{"compound": "InGaZnO₄ in the amorphous state", "system": "In atom (bonded to 4 O at 2.00 to 2.22 Å), defect-free, quenched sample 8", "method": "HSE06 on r2SCAN geometries", "remark": "such values missed their lab check, which had only other elements; a learned potential made the glass", "¹¹⁵In quadrupolar coupling constant C_Q [MHz]": -360}